Computed values

compound; symmetry; functional; result
TlTcBr6; C2/m; r2SCAN+rVV10; "DOS effective mass m*_DOS (holes) 2.0 m0; hole effective density of states (Nv) at 300 K 7.3e+19 cm⁻³; valence-band separation Ev1 − Ev2 within the VBM spin channel 0.28 eV"
UPdBa₂S₅; Cmc2₁; r2SCAN+rVV10; "average atomic basin volume of barium from Bader analysis 25.6 Å³; average atomic basin volume of palladium from Bader analysis 19.4 Å³; average atomic basin volume of uranium from Bader analysis 19.0 Å³; average atomic basin volume of sulfur from Bader analysis 27.9 Å³"
LiPuBr5; C2/c; r2SCAN+U; "calculated smallest direct band-gap energy Eg,dir 1.11 eV; calculated SOC-corrected band gap 0.98 eV"
In₅Bi₃S₁₂; C2/m; r2SCAN meta-GGA; energy offset between the first and second valence bands 0.03 eV
Ru2Rh3; C2/m; r2SCAN meta-GGA; first-neighbor distance r(Ru–Rh) 2.65 Å
PuB₁₂ (plutonium dodecaboride); Fm3̄m; r2SCAN meta-GGA; size of the spin moment per plutonium atom with spin-orbit interaction included 4.07 μB
GaMg₂Sc; P4/mmm; r2SCAN meta-GGA; "reflectance at 450 nm 52 %; reflectance at 550 nm 54 %; reflectance at 633 nm 55 %; reflectance at 650 nm 55 %"
ZnMgY₆; I4/mmm; r2SCAN meta-GGA; "ratio of absorption cross-section to particle volume for a small sphere suspended in water at wavelengths of 400 to 700 nm 19 μm²/μm³; ratio of absorption cross-section to particle volume for a small sphere suspended in water at wavelengths of 700 to 1350 nm 6.5 μm²/μm³"